DFT results

| formula | space group | method | λ_dip (reflectance) [nm] | reflectance at the dip minimum [%] |
|---|---|---|---|---|
| orthorhombic CoCaSi3 | Cmmm | r²SCAN | 570 | 35 |
| Ca3YZr2As6 | C2/m | r²SCAN | 450 | 27 |
| monoclinic Cr2Mo3V4 | C2/m | r²SCAN | 410 | 56 |
| monoclinic RhCa4N | C2/c | r²SCAN | 390 | 30 |